Calculated properties

formula, system, functional, remark, result
H interstitial near the interfaces of a ZrO₂/SiO₂/Si(001) gate stack, "0.7 Å into amorphous SiO₂ from interface 2, the first SiO₂/ZrO₂ interface, bonded to 1 O at charge +1 and to 1 Zr at charge -1", DFT-r2SCAN, "one site in one model; one charge is only metastable; the H stays a proton, with its electrons on the stack's own atoms; its depth differs with its charge; the same calculation in HSE06 missed its lab check", transition level above valence band of Si (0/-1) -1.58 eV
an O vacancy with added N near the interface of SiO2 on Si(001) (model 2), 0.8 Å into the Si from interface 1, DFT-r2SCAN, one site in one model; one charge is only metastable; includes a wider rearrangement of the stack; its depth differs with its charge; the same calculation in HSE06 missed its lab check, transition level above valence band of Si (0/-1) 0.85 eV
oxygen vacancy with added fluorine near the interface between Si₄O₅N₂ and (001) silicon, "in the amorphous Si₄O₅N₂, 1.5 Å away from interface 1", HISS, one site in one model; the passivant doesn't stay bonded at the defect; the same calculation in HSE06 missed its lab check, transition level above valence band of Si (+1/-1) 1.04 eV
O vacancy near the interface in Hf₀.₅Zr₀.₅O₂/SiO₂/Si(001), "2.7 Å into the amorphous Hf0.5Zr0.5O2 from interface 2, the first interface of SiO2 with Hf0.5Zr0.5O2, at a site bonded to 1 Hf + 2 Zr", DFT-HSE06, one site in one model; a metastable level; includes a wider rearrangement of the stack; not converged with the cell's size; a lower structure may be missing; this method missed its lab check, transition level above valence band of Si (+2/+1) 1.09 eV; transition level below conduction band of Si (+2/+1) 0.04 eV; transition level above valence band of amorphous SiO2 (+2/+1) 4.56 eV; transition level below conduction band of amorphous SiO2 (+2/+1) 2.91 eV; transition level above valence band of amorphous Hf0.5Zr0.5O2 (+2/+1) 4.23 eV; transition level below conduction band of amorphous Hf0.5Zr0.5O2 (+2/+1) 1.08 eV
V_Si + 3 H near the HfSiO₄/Si(001) interface, "distance from interface 1 3.1 Å, within Si, upper (001) face adjoining HfSiO₄", TASK, one site in one model; the same calculation in HSE06 missed its lab check, transition level above valence band of Si (+1/0) 0.07 eV; transition level above valence band of Si (0/-1) 0.87 eV
N on Si's site near the interface of HfO2 on Si(001), "8.2 Å into the Si from interface 2, the lower (001) face of Si against HfO2", TASK, one site in one model; the same calculation in HSE06 missed its lab check, transition level above valence band of Si (+1/0) 0.15 eV; transition level above valence band of Si (0/-1) 0.80 eV
"Si dangling bond (backed by two N and one O) with the Si replaced by P, near the Si₂N₂O/Si(001) interface", "in the amorphous Si₂N₂O, 3.4 Å away from interface 2", HISS, one site in one model; one charge is only metastable; the same calculation in HSE06 missed its lab check, transition level above valence band of Si (+1/0) -0.34 eV; transition level above valence band of Si (0/-1) 2.79 eV
a Si vacancy near the interface of Al2O3 on Si(001), "1.8 Å into the Si from interface 2, the lower (001) face of Si against Al2O3, at a site bonded to 4 Si", TASK, one site in one model; a nearby site is lower; a lower state of another sort isn't counted; the defect moves or rebonds away from this site; includes a wider rearrangement of the stack; the carrier is trapped on other atoms nearby; the same calculation in HSE06 missed its lab check, transition level above valence band of Si (0/-1) 0.93 eV
interstitial H near the interface of Si3N4 on Si(001), "0.4 Å into the amorphous Si3N4 from interface 1, bonded to 1 N at charge +1, bonded to 1 Si at charge -1", HISS, one site in one model; its depth differs with its charge; the same calculation in HSE06 missed its lab check, transition level above valence band of Si (+1/-1) 1.27 eV
O vacancy near the interface in Al₂O₃/SiO₂/Si(001), "2.2 Å into a-SiO₂ from interface 3, where SiO₂ meets Al₂O₃ (second interface), neighbours: 1 Al, 1 Si", DFT-HSE06, one site in one model; a metastable level; this method missed its lab check, transition level above valence band of Si (+2/+1) 0.03 eV; transition level below conduction band of Si (+2/+1) 1.10 eV; transition level above valence band of amorphous Al2O3 (+2/+1) 3.20 eV; transition level below conduction band of amorphous Al2O3 (+2/+1) 2.24 eV; transition level above valence band of amorphous SiO2 (+2/+1) 3.68 eV; transition level below conduction band of amorphous SiO2 (+2/+1) 3.79 eV